Calculated properties

SrAgPtSi2 (space group I-4m2) | SevenNet-l3i5 (machine-learned potential) | incompressibility: 94 GPa